## lanthanum yttriate(11-20) slab (space group P3m1), slab thickness = 7.6 Å
PBEsol results
electron affinity χ: 1.36 eV

## Ga2SeS, sheet
LDA results
remark: doubtful
electron affinity χ: 3.92 eV

## scacchite (MnCl2) (space group R-3m), sheet, 1 layer
LDA results
remark: not the ground state
electron affinity χ: 5.07 eV

## SnLi2N2(11-20) slab (space group P-3m1), slab thickness = 6.5 Å
PBEsol results
electron affinity χ: 3.56 eV

## In3Ga2PAs4 (space group R3m), (11-20) surface, 4.2 Å film
vdW-DF results
electron affinity χ: 3.56 eV

## HfSiO4 (space group I41/amd), (110) surface, 4.7 Å film
r2SCAN results
electron affinity χ: 3.60 eV

## ordered Ge0.5Si0.5O2(100) slab (space group Cmmm), slab thickness = 6.1 Å
r2SCAN results
electron affinity χ: 4.46 eV

## elemental silicon(111) slab, slab thickness 9.4 Å, H-passivated
LAK results
electron affinity χ: 3.39 eV

## HgCd2Mg2TeSe4(100) slab (space group C2), slab thickness = 14.5 Å
PBEsol results
remark: doubtful: the cells may differ in a second way, such as a distortion that only some of them made, so their differences needn't come from the stated change
electron affinity χ: 4.65 eV

## yttrium monoaluminate(11-20) slab (space group R-3c), slab thickness = 8.0 Å
r2SCAN results
electron affinity χ: 2.07 eV

## β-lutetium disilicate(110) slab, slab thickness = 15.9 Å
PW91 results
electron affinity χ: 2.35 eV

## titanium orthosilicate(010) slab (space group Cmmm), slab thickness = 12.7 Å
revPBE results
electron affinity χ: 6.30 eV

## Zn2PI (space group R3m), ultrathin sheet, layer count 3
r2SCAN+D3(BJ) results
remark: doubtful
electron affinity χ: 2.63 eV

## 2H-WSSe, ultrathin sheet, 1-layer
r2SCAN results
remark: doubtful
electron affinity χ: 4.16 eV

## ScAlO3 (space group R3c), (11-20) surface, 5.1 Å film
PBE results
electron affinity χ: 2.75 eV

## TiGeO4(010) slab (space group Cmmm), slab thickness = 6.5 Å
r2SCAN results
electron affinity χ: 6.00 eV